## GeSi5N8 (#6), O incorporated on the N sublattice (O_N) (site 1 of 8), 1 in every 24 substituted
LDA results
energy of substitution: 0.82 eV

## Mg3Zn2O5 (magnesium zinc oxide) (#139), Bi incorporated on the Mg sublattice (Bi_Mg) (site 1 of 2), 1 in every 15 substituted
rev-vdW-DF2 results
remark: doubtful: it includes the strain energy of another functional's geometry
energy of substitution: 6.99 eV

## Al4HfZrC5 (aluminum hafnium zirconium carbide) (#160), B incorporated on the C sublattice (B_C) (site 4 of 5), 1 in every 15 substituted
r2SCAN results
energy of substitution: 2.56 eV

## GeSi2C2Sn (#156), In incorporated on the Si sublattice (In_Si) (site 2 of 4), 1 in every 12 substituted
PBEsol results
energy of substitution: 1.50 eV

## Ga3As2Bi (P1), Zn substituting for Ga (site 5 of 6), 1 in 12
PET-MAD-S 1.6 (machine-learned potential) results
energy of substitution: 0.16 eV

## GeSi5C5Sn (#156), Ga incorporated on the Si sublattice (Ga_Si) (site 1 of 5), 1 in every 20 substituted
SevenNet-l3i5 (machine-learned potential) results
energy of substitution: 1.22 eV

## Mg7ZnO8 (magnesium zinc oxide) (#10), P incorporated on the O sublattice (P_O) (site 4 of 4), 1 in every 16 substituted
PBE+D3(BJ) results
remark: doubtful: it includes the strain energy of another functional's geometry
energy of substitution: 9.26 eV

## Mg2Zn5O7 (magnesium zinc oxide) (#160), Al incorporated on the Zn sublattice (Al_Zn) (site 5 of 5), 1 in every 15 substituted
vdW-DF-cx results
remark: doubtful: it includes the strain energy of another functional's geometry
energy of substitution: -2.31 eV

## AlB2-type MnB2, Fe incorporated on the Mn sublattice (Fe_Mn), 1 in every 8 substituted
PET-OMat-S (machine-learned potential) results
energy of substitution: 0.69 eV

## YSc3AlN5 (yttrium scandium aluminum nitride) (#160), O incorporated on the N sublattice (O_N) (site 1 of 5), 1 in every 15 substituted
LDA results
remark: doubtful: it includes the strain energy of another functional's geometry
energy of substitution: -3.11 eV

## ZrTiN2 (zirconium titanium nitride) (#166), Nb incorporated on the Ti sublattice (Nb_Ti), 1 in every 7 substituted
PET-MAD-S 1.6 (machine-learned potential) results
energy of substitution: 1.51 eV

## YTi2Ga4 (I4/mmm), Al substituting for Ga, 1 in 16
PET-MAD-S 1.6 (machine-learned potential) results
energy of substitution: 0.19 eV

## FePtNi6 intermetallic (#225), Au incorporated on the Pt sublattice (Au_Pt), 1 in every 4 substituted
WC results
remark: doubtful: it includes the strain energy of another functional's geometry
energy of substitution: 0.95 eV

## K2As2SnS6 (#147), Mg incorporated on the As sublattice (Mg_As), 1 in every 6 substituted
PBEsol results
energy of substitution: -0.82 eV

## SnSiO4 (#20), Ta incorporated on the Sn sublattice (Ta_Sn), 1 in every 4 substituted
PBEsol results
remark: doubtful
energy of substitution: -2.91 eV

## PbSiC2 (P3m1), Al substituting for Si (site 2 of 3), 1 in 9
SCAN results
remark: doubtful: it includes the strain energy of another functional's geometry
energy of substitution: -0.15 eV

## Sn2Si5Ge7 (#8), Ga incorporated on the Si sublattice (Ga_Si) (site 3 of 5), 1 in every 15 substituted
r²SCAN+rVV10 results
remark: doubtful
energy of substitution: -0.35 eV

## TaWO4 (Cmmm), N substituting for O (next to 2 Ta and 1 W), 1 in 16
r2SCAN results
energy of substitution: 2.48 eV

## L12 Tl3La (#221), Cd incorporated on the Tl sublattice (Cd_Tl), 1 in every 24 substituted
PET-MAD-S 1.6 (machine-learned potential) results
energy of substitution: 0.14 eV

## K2TaNbO6 (P4/mmm), Zr substituting for Ta, 1 in 4
MACE-MPA-0 (machine-learned potential) results
energy of substitution: 0.48 eV

## CdHgSe2 (cadmium mercury selenide) (#156), Au incorporated on the Cd sublattice (Au_Cd), 1 in every 9 substituted
PBEsol results
energy of substitution: 1.87 eV

## SnBiSbSe4, Cd substituting for Bi in a sheet, 1 in 4
r2SCAN results
energy of substitution: 0.04 eV

## TaPtSe4 (tantalum platinum selenide) (#164), Fe incorporated on the Pt sublattice (Fe_Pt), 1 in every 4 substituted
PET-OMat-S (machine-learned potential) results
remark: doubtful: it includes the strain energy of another functional's geometry
energy of substitution: 0.48 eV

## W2MoCrN4 (tungsten molybdenum chromium nitride) (#164), vanadium incorporated on the Cr sublattice, 1 in every 4 substituted
PBEsol results
remark: doubtful
energy of substitution: -1.37 eV

## SrCdF4 (R-3m), Ag substituting for Sr, 1 in 4
MACE-MPA-0 (machine-learned potential) results
energy of substitution: 8.62 eV

## Zn5MgS3Se3 (#156), Al incorporated on the Zn sublattice (Al_Zn) (site 1 of 5), 1 in every 15 substituted
PBEsol results
energy of substitution: 1.00 eV

## Ge3Si (#156), Al incorporated on the Si sublattice (Al_Si) (site 1 of 2), 1 in every 8 substituted
PBE results
energy of substitution: 0.22 eV

## Cu8SbAs3 (#38), P incorporated on the As sublattice (P_As) (site 1 of 2), 1 in every 6 substituted
PBE results
energy of substitution: 0.04 eV

## CoNiSi4 (cobalt nickel silicide) (#123), Al incorporated on the Si sublattice (Al_Si), (001)-oriented, in-plane biaxial strain of -1%, 1 of 16 sites doped
PET-OMat-S (machine-learned potential) results
energy of substitution: -0.15 eV

## B2 AlCo, Ga incorporated on the Al sublattice (Ga_Al), 1 in every 16 substituted
PBEsol results
energy of substitution: 0.55 eV

## Al2SbAs (P-4m2), Ge substituting for As, 1 in 8
vdW-DF-cx results
remark: doubtful: it includes the strain energy of another functional's geometry
energy of substitution: 1.43 eV

## NbW3S8 (niobium tungsten sulfide) (#187), P incorporated on the S sublattice (P_S) (site 3 of 4), 1 in every 24 substituted
SevenNet-l3i5 (machine-learned potential) results
remark: doubtful: it includes the strain energy of another functional's geometry
energy of substitution: 0.95 eV